LaLu3S4 (Pm-3m)
functional: SevenNet-0 (machine-learned potential)
shear modulus (Hill average): 29.19 GPa
Young's modulus (Hill average): 79.74 GPa
elastic constant C11: 203.9 GPa
elastic constant C12: 46.46 GPa
elastic constant C44: 12.78 GPa
Poisson's ratio (Hill average): 0.366

WMoSe4, two-dimensional crystal
functional: rev-vdW-DF2
remark: without LO-TO splitting
highest zone-center phonon frequency: 333 cm⁻¹

rock-salt cadmium monosulfide (Fm-3m, #225)
functional: GGA-PBE
theoretical band gap: 0.2 eV
experiment: CdS (P63mc): band gap 2.4 eV (295 K)

Mo2Co (Fm-3m, #225)
functional: SevenNet-l3i5 (machine-learned potential)
remark: not the ground state
elastic constant C11: 173.1 GPa
elastic constant C12: 210.7 GPa
elastic constant C44: 40.79 GPa

GeSiC2 (P3m1), P3m1 order with 25% unlike pairs
functional: HSE06@PBE
theoretical band gap: 2.6 eV

BiSb3Se6 (R3m, #160)
functional: PET-OMAD-S+D3(BJ) (machine-learned potential)
elastic constant C44: 38.17 GPa

KO3Br (R3m, #160)
functional: r²SCAN
mean electron effective mass: 0.83 electron masses

Sr2HfTiO6 (Pmm2, #25), +2.4% biaxial strain in the (001) plane
functional: GGA-PBEsol
mean electron effective mass: 1.16 electron masses

Ga7AlSb8 (Pmm2, #25), -0.8% biaxial strain in the (001) plane
functional: GGA-PBEsol
volume: 28 Å³ per atom

InVP2Br2 (P-6m2), -2% uniaxial strain along [1-100]
functional: DFT-LDA
density of states within about 0.2 eV of the Fermi level: 0.533 states/eV per atom
energy relative to the unstrained cell: 1.565 meV/atom
uniaxial stress, positive in tension: -1.141 GPa

InSbTe3, two-dimensional crystal, on the lattice of BiSbTe3
functional: r²SCAN
work function: 5.4 eV

TaNb2P3 (Immm)
functional: MACE-MPA-0 (machine-learned potential)
lowest optical phonon at the zone centre (negative if imaginary): -80.68 cm⁻¹

SnGe5 (Imm2, #44), +1.6% biaxial strain in the (100) plane
functional: MACE-MPA-0 (machine-learned potential)
volume: 26 Å³ per atom

Cs2NaAlCl6 (Fm-3m, #225), -3% biaxial strain in the (001) plane
functional: PBE+D3(BJ)
mean electron effective mass: 0.44 electron masses

PtPd5Ge2Si (Pm, #6), +2% uniaxial strain along [100]
functional: GGA-PBE
lattice constant a: 6.774 Å
lattice constant b: 3.480 Å
lattice constant c: 6.714 Å
density: 10.90 g/cm³
mean distance to the nearest neighbour: 2.503 Å
shortest distance from Si to its first shell of neighbours: 2.502 Å

B3AlP3Sb (Amm2, #38)
functional: GGA-PBE
remark: without LO-TO splitting
highest zone-center phonon frequency: 667 cm⁻¹

Pt2Al3 (P-3m1)
functional: revPBE
density of states within about 0.2 eV of the Fermi level: 0.175 states/eV per atom

Nb3Ru3SnGeSi2 (Pm)
functional: GGA-PBEsol
density of states within about 0.2 eV of the Fermi level: 0.537 states/eV per atom

arsenopyrite-type cobalt diantimonide
functional: MACE-MPA-0 (machine-learned potential)
energy relative to the Pnnm structure: -8.44 meV/atom

CoPtGe2 (P21, #4)
functional: DFT-LDA
elastic Debye temperature: 226.2 K

plumbic oxide, two-dimensional crystal
functional: optB88-vdW
ionization potential: 8.6 eV

Sb4Se2STe3 (Cm), +1.5% biaxial strain in the (010) plane
functional: GGA-PBEsol
lattice constant a: 18.59 Å
lattice constant b: 4.140 Å
lattice constant c: 7.525 Å
density: 6.142 g/cm³
mean distance to the nearest neighbour: 2.744 Å
shortest distance from S to its first shell of neighbours: 2.600 Å

titanium monosilicide (Cmmm, #65), +2% biaxial strain in the (001) plane
functional: SCAN
density of states within about 0.2 eV of the Fermi level: 0.571 states/eV per atom
energy relative to the unstrained cell: 5.641 meV/atom
mean in-plane stress, positive in tension: 3.100 GPa

Cd2SSe (C2)
functional: SCAN
remark: doubtful: it includes the strain energy of another functional's geometry
energy relative to the I212121 order: 0.465 meV/atom

Li2MnGaF7 (Imma)
functional: PBE+U
formation energy: -3.0 eV per atom

SnTiC2 (R-3m)
functional: GGA-PBEsol
lattice constant a: 3.211 Å
lattice constant c: 15.54 Å
density: 6.842 g/cm³
mean distance to the nearest neighbour: 2.237 Å
shortest distance from C to its first shell of neighbours: 2.211 Å
longest distance from C to its first shell of neighbours: 2.314 Å

Sc2GeSb2S7 (P-3m1, #164)
functional: r²SCAN
theoretical smallest direct gap: 0.854 eV

Zr4W3N7 (C2/m, #12)
functional: GGA-PBEsol
density of states within about 0.4 eV of the Fermi level: 0.267 states/eV per atom

WMoS6 (P4mm)
functional: vdW-DF-cx
remark: doubtful: it relaxed to a cell whose proportions differ from the given one's by over 8%; without LO-TO splitting
highest zone-center phonon frequency: 528 cm⁻¹

SnGeO4 (Cmmm, #65), +2.25% shear strain between [100] and [001]
functional: GW (G0W0 from PBE)
theoretical band gap: 2.7 eV

Ga2Al2SnO8 (C2/m, #12)
functional: SevenNet-0 (machine-learned potential)
remark: without LO-TO splitting
highest zone-center phonon frequency: 740 cm⁻¹

MoReS4 (P-6m2, #187)
functional: DFT-LDA
density of states within about 0.2 eV of the Fermi level: 0.517 states/eV per atom